First-principles data

compound  symmetry  case  method  remark  result
InGaZnO4 in a low-density amorphous state at 5.24 g/cm³  -  Zn atom (bonded to 4 O; 3.51 Å from the defect) at interstitial H (charge -1; as H on metal; nearest metals Ga at 1.6 Å, Ga at 1.8 Å, Ga at 2.6 Å, Zn at 2.7 Å and Zn at 3.4 Å)  r2SCAN  such values missed their lab check; a learned potential made the glass; usually not the lowest form at this charge  ⁶⁷Zn quadrupole coupling constant (C_Q) -23.7 MHz; quadrupolar asymmetry 0.76
β-Si3N4  P63/m  Mg-H pair (Mg_Si–H_i), charge 0, spin 1/2, about Cs symmetry, nucleus: Mg with 4 N at 1.92 to 2.07 Å and 1 H at 2.12 Å, part of the defect, 1.94 Å from the atom with the most spin  r2SCAN on HSE06 geometries  the isotropic part lacks core polarization  ²⁵Mg isotropic hyperfine coupling constant 3.31 MHz; anisotropic ²⁵Mg hyperfine coupling constant b (A∥ = a + 2b) -0.12 MHz
Ag  Fm-3m  O trapped at a vacancy, O next to 4 Ag, including the vacancy's formation, O taken from O2 gas  RPBE on rescaled r2SCAN geometries  not checked against measurements  E_sol (no ZPE) 0.79 eV; heat of solution with the ZPE correction calculated in r2SCAN 0.78 eV
Ag at the Σ13 (431)[-111] symmetric tilt grain boundary in fcc Cu  -  one solute atom per 0.98 nm²  RPBE  only its sign in r2SCAN was checked against measurements  solute-induced change in the work of separation per solute atom in the Rice-Wang model, solute staying where cleavage leaves it (negative = embrittling) 0.03 eV
amorphous Al2O3 surface with an OH density of 7.2 nm⁻²  -  reaction MoF6 → MoF5* + F* at a full inhibitor layer of butylphosphonic acid (bound by BuPO3H2 + OH* → PC4H10O3* + H2O; 5.4 per nm²), less one molecule per cell,, slab cell with a surface area of 1.11 nm²  rev-vdW-DF2//r2SCAN+rVV10  not checked against measurements; a higher saddle may lie on the way; an unconfirmed saddle; one patch of a glass that a learned potential made; the reference layer relaxed to a lower form; the slab has a lower form  energy of the transition state with respect to the separated reactants 0.59 eV; transition-state energy relative to the adsorbed state 1.23 eV; TS energy on the inhibited surface relative to that on the uninhibited surface, each at its best site 2.02 eV
formation of COOH* and H* from HCOOH* on the Mo(110) slab with Cp preadsorbed at a surface density of 2.3 nm⁻²  -  lateral cell area: 1.75 nm²  RPBE//rev-vdW-DF2  -  forward barrier E_a,fwd, referenced to the adsorbed reactant 0.19 eV; reverse activation energy relative to the separately adsorbed products 0.87 eV
a free-standing (100) film of 8 cation layers cut from tetragonal (P42/nmc) ZrO2  -  indexed on a 3.6 × 3.6 × 5.2 Å cell, with 1 H2O taken up on each face per 37 Å² cell  PBEsol on r2SCAN+rVV10 geometries  not checked against measurements; it may have no barrier to the lower form; only metastable  total energy referenced to the bulk monoclinic (P21/c) crystal and isolated H2O molecules at T = 0 K 277.6 meV per cation
clean TiN(100)  -  C atom (bonded to 3 H and Al; one of 2 alike) of intact adsorbed AlMe2(OiPr), at a coverage of 0.86/nm²  r2SCAN ΔSCF on r2SCAN+rVV10 geometries  its lab check passed, but had no case like this; the hole is probably overscreened in this small cell  C 1s BE (vs. E_F, one-point calibration to experiment) 284.64 eV
a 6-atom Ir cluster on monolayer MoS2  -  lowest form found, unreacted with the surface  PBEsol  the same calculation in r2SCAN+rVV10 missed its lab check; rests on an intact structure that is metastable against reacting with the surface  energy required to break up into separate 4- and 2-atom clusters on the surface 2.58 eV; energy required to break up into separate 3- and 3-atom clusters on the surface 3.17 eV
the gas-phase abstraction Sc(MeCp)3 + H → Sc(cyclo[C(CH2)CHCHCHCH])(MeCp)2 + H2  -  -  ωB97M-V//ωB97X-D3(BJ)  this method missed its lab check on activation energies  298 K activation enthalpy for the doublet channel measured from the separated-reactant asymptote 22.5 kJ/mol
intermediate in the aqueous oxidation of the Si-As bond of Si(OH)3-AsH2 (a cluster model of arsenic-doped silicon) by HO2⁻  -  3 further explicit waters, etchant at 1 mol/L, multistep oxidation; at this point: adduct  B3LYP-D4/C-PCM  -  r(Si–As_leaving) 2.416 Å
H-covered GaP(001)-2×2  -  reaction In(CH3)3(g) + H* → In(CH3)2* + CH4(g) (exchange with a surface group; the molecule's C atom bonds to the surface group's H atom, and the rest of the molecule stays on the surface) at a surface P atom, one hydrogen atom per dimer, 1.18 nm² surface cell  r2SCAN+rVV10  -  ΔZPE‡ (transition state minus adsorbed state) -0.05 eV; ZPE(TS) − ZPE(separated reactants) -0.02 eV; zero-point vibrational contribution to ΔE_ads in the pre-reaction state 0.03 eV; ZPE correction to the reaction energy, separated reactants → separated products 0.08 eV
amorphous gallium-zinc oxide (1:5 Ga:Zn)  -  metal with a share of the trapped electrons at interstitial H (charge -1; with two electrons trapped on metals)  HSE06 on r2SCAN geometries  such values missed their lab check; a learned potential made the glass; some sites may ionize in a larger cell; most sites include a lasting rearrangement of the glass; most sites are probably less stable than at charge +1  zinc-67 quadrupolar coupling magnitude C_Q averaged across 12 sites where the atom is zinc 28.1 MHz; ⁶⁷Zn C_Q magnitude (min of 12 Zn sites) 17.4 MHz; largest absolute ⁶⁷Zn quadrupole coupling constant C_Q among 12 sites occupied by Zn 40.4 MHz; SD (1σ) of abs(C_Q) for ⁶⁷Zn over 12 Zn sites 9.3 MHz; size of the quadrupole coupling C_Q of ⁶⁷Zn (mean over the 3 sites where it's bonded to 2 O) 40.2 MHz; size of the quadrupole coupling C_Q of ⁶⁷Zn (mean over the 9 sites where it's bonded to 3 O) 24.1 MHz
Si substituting for Mo at the coincidence interface of tetragonal MoSi2(110) with two sheets of graphene  -  one antisite atom per 0.71 nm², matched at 4:13 surface cells, rotated by 13.9°, graphene strained by 2.1% and 1.8%  r2SCAN+rVV10  the same calculation in r2SCAN missed its lab check; an idealized interface, with no sites tried inside the graphene  Rice–Wang strengthening energy per antisite atom on the MoSi2 fracture surface (positive if strengthening, negative if embrittling) -0.19 eV; areal change in work of separation, antisite atom on the MoSi2 fracture surface -0.04 J/m2
HBr on Si(100)-(2×1) with each dimer atom capped by a single H  -  undissociated, 0.85 molecules/nm²  HSE06-D3//r2SCAN+rVV10  not checked against measurements  energy of adsorption, negative when adsorption is favorable -0.26 eV
ordered Hf0.5Zr0.5O2  Pc  vacancy-vacancy pair (V_Hf–V_O), spin-1/2 center of approximate C1 symmetry in the -1 charge state, on the O site bonded to 2 Hf and 1 Zr (mean bond length 2.11 Å), polar o-phase, Hf and Zr ordered on alternate (001) planes  DD-PBE0 on HSE06 geometries  this charge is never the stable one  total hafnium spin population -0.01 electrons; total oxygen spin population 1.03 electrons; total zirconium spin population -0.02 electrons